Computed values

Q: What does rev-vdW-DF2 give for the loss of one H atom from adsorbed NHNH to the Mo(111) surface, leaving NHN* and H* (remark: this method missed its lab check)?
A: The activation barrier from the adsorbed reactant is 0.65 eV and the energy of the transition state relative to the gas-phase reactant is -2.38 eV.

Task: estimate the optB88-vdW//rev-vdW-DF2 result for the loss of one H atom from adsorbed CH2C(C)C(C)CHO to the Ru(0001) surface, leaving CH2C(C)C(C)CO* and H* (remark: the same calculation in rev-vdW-DF2 missed its lab check).
Answer: activation barrier from the adsorbed reactant 0.79 eV